Calculated properties

compound; case; method; remark; result
amorphous-phase InGaZnO4; "Zn atom (bonded to 3 O and 1 H; to 4 O without the defect; 1.77 Å from the defect) at an O vacancy holding one H (charge +1; as H on metal; the missing O was bonded to 2 Ga and 1 Zn; nearest metals Ga at 1.8 Å, Zn at 2.0 Å, Ga at 2.8 Å, In at 2.9 Å and In at 3.4 Å)"; r2SCAN; "such values missed their lab check; a learned potential made the glass; includes a lasting rearrangement of the glass"; "⁶⁷Zn C_Q -29.5 MHz; quadrupole asymmetry parameter η 0.59"
a-GaZnO (Ga:Zn = 1:1); "Zn atom (neighbours O at 1.95, 2.00 and 2.21 Å; H at 1.58 Å; nearest metal Ga at 3.11 Å; 1.58 Å from the defect) at interstitial H (charge -1; as H on metal; nearest metals Zn at 1.6 Å, Ga at 2.2 Å, Ga at 2.4 Å, Ga at 2.9 Å and Ga at 3.0 Å)"; LAK on r2SCAN geometries; "such values missed their lab check; a learned potential made the glass; usually not the lowest form at this charge"; "⁶⁷Zn C_Q 29.9 MHz; quadrupole asymmetry parameter η 0.82"
amorphous In-Ga-Zn oxide (In:Ga:Zn = 1:1:4); Zn atom (bonded to 4 O at 1.86 to 2.12 Å), defect-free, quenched sample 2; r2SCAN with semicore states; "such values missed their lab check; a learned potential made the glass"; ⁶⁷Zn C_Q 35.2 MHz
amorphous In-Ga-Zn oxide (In:Ga:Zn = 1:3:6); "Zn atom (bonded to 4 O; to 5 O without the defect; 3.78 Å from the defect) at an O vacancy holding one H (charge -1; as H on metal; the missing O was bonded to 2 Ga and 2 Zn; nearest metals Ga at 1.3 Å, Zn at 1.8 Å, Zn at 2.0 Å, Zn at 3.1 Å and Ga at 3.6 Å)"; HSE06 on r2SCAN geometries; "such values missed their lab check; a learned potential made the glass; metals trap two of the electrons, and in HSE06 such forms are almost never as stable as charge +1; includes a lasting rearrangement of the glass"; ⁶⁷Zn C_Q -13.7 MHz
amorphous In-Zn oxide (In:Zn = 1:1); "Zn atom (bonded to 4 O; 3.43 Å from the defect) at interstitial H (charge -1; as a hydroxyl; nearest metals Zn at 2.4 Å, Zn at 2.4 Å, Zn at 2.5 Å, In at 2.7 Å and In at 3.0 Å)"; HSE06 on r2SCAN geometries; "such values missed their lab check; a learned potential made the glass; it may ionize in a larger cell; metals trap two of the electrons, and in HSE06 such forms are almost never as stable as charge +1"; ⁶⁷Zn C_Q 32.0 MHz
amorphous 2:1:1 indium-gallium-zinc oxide; Zn atom (bonded to 4 O at 1.90 to 2.09 Å), melt-quench model no. 3, without defects; LAK on r2SCAN geometries; "such values missed their lab check; a learned potential made the glass"; ⁶⁷Zn C_Q 27.2 MHz
amorphous In-Zn oxide (In:Zn = 1:3); "Zn atom (bonded to 4 O; 3.97 Å from the defect) at interstitial H (charge -1; as H on metal; nearest metals Zn at 1.6 Å, Zn at 1.8 Å, Zn at 1.8 Å, Zn at 2.5 Å and Zn at 3.3 Å)"; r2SCAN; "such values missed their lab check; a learned potential made the glass; usually not the lowest form at this charge"; "⁶⁷Zn C_Q 19.6 MHz; quadrupole asymmetry parameter η 0.81"
amorphous In-Ga-Zn oxide (In:Ga:Zn = 1:3:2); Zn atom (bonded to 4 O at 1.87 to 2.13 Å), defect-free, quenched sample 3; r2SCAN with semicore states; "such values missed their lab check; a learned potential made the glass"; ⁶⁷Zn C_Q 30.1 MHz
amorphous 3:1:2 indium-gallium-zinc oxide; Zn atom (bonded to 5 O at 1.95 to 2.22 Å), melt-quench model no. 6, without defects; r2SCAN with semicore states; "such values missed their lab check; a learned potential made the glass"; ⁶⁷Zn C_Q -16.8 MHz
a-InZnO (In:Zn = 1:2); "Zn atom (bonded to 4 O; 3.77 Å from the defect) at interstitial H (charge -1; as H on metal; nearest metals Zn at 1.6 Å, In at 2.3 Å, In at 2.5 Å, Zn at 2.8 Å and In at 3.1 Å)"; HSE06 on r2SCAN geometries; "such values missed their lab check; a learned potential made the glass; the structure isn't a minimum in HSE06; usually not the lowest form at this charge; includes a lasting rearrangement of the glass"; ⁶⁷Zn C_Q -14.5 MHz
amorphous In-Ga-Zn oxide (In:Ga:Zn = 5:1:6); "Zn atom (bonded to 4 O; 3.08 Å from the defect) at interstitial H (charge -1; as a hydroxyl; nearest metals Zn at 2.4 Å, In at 2.6 Å, In at 2.8 Å, In at 2.9 Å and In at 3.1 Å)"; LAK on r2SCAN geometries; "such values missed their lab check; a learned potential made the glass; metals trap two of the electrons, and in HSE06 such forms are almost never as stable as charge +1; includes a lasting rearrangement of the glass"; ⁶⁷Zn C_Q -14.2 MHz
amorphous 10:1:1 indium-gallium-zinc oxide; Zn atom (bonded to 5 O at 2.01 to 2.18 Å), melt-quench model no. 2, without defects; r2SCAN with semicore states; "such values missed their lab check; a learned potential made the glass"; ⁶⁷Zn C_Q 26.7 MHz